Calculations on Cd2SSe(110) in #122 (6.3 Å thick layer) with HISS yield an electron affinity (EA) of 3.7 eV. Calculations on the (010) surface of TlHClBr in Cm (15.0 Å film) with HISS yield an electron affinity (EA) of 2.2 eV. Calculations on a sheet of Pt3SeS5 in Cm (2 layers) with rev-vdW-DF2 (remark: doubtful) yield an electron affinity (EA) of 4.5 eV. With HSEsol, we obtain for the (11-20) facet of MgBe2P2 (magnesium beryllium phosphide) in #164 (9.1 Å thick layer) an electron affinity (EA) of 3.8 eV. Calculations on a 2D form of In2Sb4Se4Te5 in #8 (1-layer-thick film) with HSE06+D3(BJ) yield an electron affinity (EA) of 4.7 eV. With DFT-r2SCAN, we obtain for the (010) surface of HgZnS2 in Pna21 (7.9 Å film) an electron affinity (EA) of 4.2 eV. With DFT-HSE06, we obtain for the (101) facet of ScAgTe2 (scandium silver telluride) in #113 (15.1 Å thick layer) an electron affinity (EA) of 4.1 eV. Calculations on the (110) facet of Fr3FeF6 (francium iron fluoride) in #225 (13.5 Å thick layer) with DFT-HSE06 yield an electron affinity (EA) of 1.9 eV. With DFT-HSE06, we obtain for a neutral sulfur vacancy (site 1 of 4) in a sheet of Hf3PtS8 (hafnium platinum sulfide) (36 atoms/cell) an electron affinity (EA) of 5.6 eV. Calculations on the (010) facet of MgBe2Se3 (magnesium beryllium selenide) in #9 (5.8 Å thick layer) with DFT-HSE06 yield an electron affinity (EA) of 2.9 eV. Calculations on Al5P3Sb2(100) in #44 (6.1 Å thick layer) with DFT (LDA) yield an electron affinity (EA) of 5.2 eV. With DFT (LDA), we obtain for the (11-20) facet of CaMg2S3 (calcium magnesium sulfide) in #164 (9.4 Å thick layer) an electron affinity (EA) of 3.2 eV. With HSE12s, we obtain for the (11-20) facet of K-Mg-Cd-Sn compound K4MgCdSn2 in #187 (7.8 Å thick layer) an electron affinity (EA) of 2.7 eV. Calculations on double perovskite Ca2ScOsO6(010) (8.4 Å thick layer) with DFT-r2SCAN (remark: not the ground state) yield an electron affinity (EA) of 4.2 eV. With r²SCAN+D3(BJ)-ATM, we obtain for the (11-20) facet of Y2LuScO6 (yttrium lutetium scandium oxide) in #187 (3.6 Å thick layer) an electron affinity (EA) of 1.8 eV. With DFT-PBEsol, we obtain for the (11-20) surface of Mg2Pb2SnS5 in R3m (5.9 Å film) an electron affinity (EA) of 4.0 eV.